When AlP (P6_3mc) (with the lattice vectors of AlAs) is calculated with r2SCAN+D4, the theoretical Eg (direct) is 2.583 eV. Measurements on unstrained AlP (zincblende, F-43m) find a smallest direct gap of 3.63 eV (4 K, optical).
When BaSnZr2O6 (P4/mmm) (at 4 GPa) is calculated with PBE0@PBE, the theoretical Eg (direct) is 5.019 eV.
When MgAgCsSe2 (P-4m2) is calculated with HSE06@PBE, the theoretical Eg (direct) is 1.430 eV.
We ran HSE03 on Al3Ga3As5P (P3m1) and found that its theoretical Eg (direct) is 1.362 eV.
When a sheet of BiSbSe3 (+4% biaxial strain in its plane) is calculated with rev-vdW-DF2, the theoretical Eg (direct) is 0.895 eV.
When ordered Cd0.25Mg0.5Zn0.25Te (Cm) is calculated with HSE06@PBE, the theoretical Eg (direct) is 2.178 eV.
We ran mBJ on BiLi3 (P6_3/mmc) (+1.6% [11-20] uniaxial strain) and found that its theoretical Eg (direct) is 1.586 eV.
When In2NP (P3m1) is calculated with PBE0, the theoretical Eg (direct) is 0.551 eV.